PBEsol predicts that ZnAu3Y2 in R-3m has a mean atomic volume of 20 Å³/atom.
PBEsol gives VLiNaKS4 in I-4 a ΔHf of -1.1 eV per atom.
r2SCAN gives ordered Mg2.5Cd0.5Zn2Sn in I4/mmm (+1.6% biaxial strain parallel to (001)) a mean atomic volume of 20 Å³/atom.
r2SCAN predicts that Rb2KTeH in P4/mmm (+3% uniaxial strain along [100], other dimensions held) has a strain energy of 3.040 meV per atom and a uniaxial stress (tension positive) of 0.931 GPa.